DFT results

When La_Hf in m-HfO2 (spin magnetic moments of 2 and 1 μB in charge states +1 and 0, respectively) is calculated with HISS (remark: the same atoms are lower as another defect; such values missed their lab check), the effective vibrational energy ħΩ of the charge +1 state along the +1/0 configuration coordinate is 32 meV, the Franck–Condon relaxation energy in charge state 0 after a vertical transition from charge state +1 is 1.46 eV, the electron–phonon coupling strength (Huang–Rhys factor) in charge state 0, from the geometry of charge state +1 is 39, the effective vibrational energy ħΩ of the charge 0 state along the +1/0 configuration coordinate is 33 meV and the emission bandwidth at 0 K for electron capture by a center of charge +1 is 0.60 eV.
When Zn_La in hexagonal La2O3 (spin magnetic moments of 2 and 1 μB in charge states +1 and 0, respectively) is calculated with DFT-HSE06 (remark: the same atoms are lower as another defect; such values missed their lab check), the effective vibrational energy ħΩ of the charge +1 state along the +1/0 configuration coordinate is 21 meV, the Franck–Condon relaxation energy in charge state 0 after a vertical transition from charge state +1 is 1.15 eV, the electron–phonon coupling strength (Huang–Rhys factor) in charge state 0, from the geometry of charge state +1 is 40, the effective vibrational energy ħΩ of the charge 0 state along the +1/0 configuration coordinate is 24 meV and the emission bandwidth at 0 K for electron capture by a center of charge +1 is 0.46 eV.
When O_i–H_i in beta-Si3N4 (total magnetization (μB): 1 for q = 0, 0 for q = -1, metastable minimum for q = 0) is calculated with DD-r2SCAN (remark: one charge is never the lowest (negative U); such values missed their lab check), the effective vibrational energy ħΩ of the charge 0 state along the 0/-1 configuration coordinate is 43 meV, the Franck–Condon relaxation energy in charge state -1 after a vertical transition from charge state 0 is 1.47 eV, the electron–phonon coupling strength (Huang–Rhys factor) in charge state -1, from the geometry of charge state 0 is 31, the effective vibrational energy ħΩ of the charge -1 state along the 0/-1 configuration coordinate is 44 meV and the emission bandwidth at 0 K for electron capture by a center of charge 0 is 0.58 eV.
We ran DFT-HSE06 on Zn_Ga in ZnGaInO4 (space group P2/m) (cation-ordered structure, total magnetic moment 2 μB for q = +1 and 1 μB for q = 0, metastable configuration at q = +1) (remark: such values missed their lab check) and found that its effective vibrational energy ħΩ of the charge +1 state along the +1/0 configuration coordinate is 21 meV, its Franck–Condon relaxation energy in charge state 0 after a vertical transition from charge state +1 is 0.89 eV, its electron–phonon coupling strength (Huang–Rhys factor) in charge state 0, from the geometry of charge state +1 is 24, its effective vibrational energy ħΩ of the charge 0 state along the +1/0 configuration coordinate is 31 meV and its emission bandwidth at 0 K for electron capture by a center of charge +1 is 0.41 eV.
When Pd on Zn's site in wurtzite ZnO (space group P63mc) (net spin 2 μB at charge +2 and 3 μB at charge +1) is calculated with HISS (remark: a lower electronic state was found; one vibration describes it poorly; such values missed their lab check), the effective vibrational energy ħΩ of the charge +2 state along the +2/+1 configuration coordinate is 44 meV, the electron–phonon coupling strength (Huang–Rhys factor) in charge state +1, from the geometry of charge state +2 is 43, the effective vibrational energy ħΩ of the charge +1 state along the +2/+1 configuration coordinate is 39 meV and the emission bandwidth at 0 K for electron capture by a center of charge +2 is 0.45 eV.
When Br on O's site in alpha-Al2O3 (space group R-3c) (net spin 1 μB at charge +2 and 0 μB at charge +1, in a metastable form at charge +2) is calculated with DFT-r2SCAN (remark: one charge is never the lowest (negative U); one charge would lose its carrier to a band; such values missed their lab check), the effective vibrational energy ħΩ of the charge +2 state along the +2/+1 configuration coordinate is 28 meV, the Franck–Condon relaxation energy in charge state +1 after a vertical transition from charge state +2 is 0.96 eV, the electron–phonon coupling strength (Huang–Rhys factor) in charge state +1, from the geometry of charge state +2 is 17, the effective vibrational energy ħΩ of the charge +1 state along the +2/+1 configuration coordinate is 42 meV and the emission bandwidth at 0 K for electron capture by a center of charge +2 is 0.65 eV.
When Al_Si in Si2N2O (space group Cmc21) (spin magnetic moments of 2 and 1 μB in charge states +1 and 0, respectively) is calculated with DFT-HSE06 (remark: such values missed their lab check), the effective vibrational energy ħΩ of the charge +1 state along the +1/0 configuration coordinate is 54 meV, the Franck–Condon relaxation energy in charge state 0 after a vertical transition from charge state +1 is 0.92 eV, the electron–phonon coupling strength (Huang–Rhys factor) in charge state 0, from the geometry of charge state +1 is 12 and the effective vibrational energy ħΩ of the charge 0 state along the +1/0 configuration coordinate is 66 meV.
When Mg on Hf's site in HfZrO4 (space group Pc) (net spin 1 μB at charge -1 and 0 μB at charge -2) is calculated with DFT-r2SCAN (remark: one charge is never the lowest (negative U); such values missed their lab check), the effective vibrational energy ħΩ of the charge -1 state along the -1/-2 configuration coordinate is 30 meV, the Franck–Condon relaxation energy in charge state -2 after a vertical transition from charge state -1 is 1.17 eV, the electron–phonon coupling strength (Huang–Rhys factor) in charge state -2, from the geometry of charge state -1 is 26, the effective vibrational energy ħΩ of the charge -2 state along the -1/-2 configuration coordinate is 39 meV and the emission bandwidth at 0 K for electron capture by a center of charge -1 is 0.57 eV.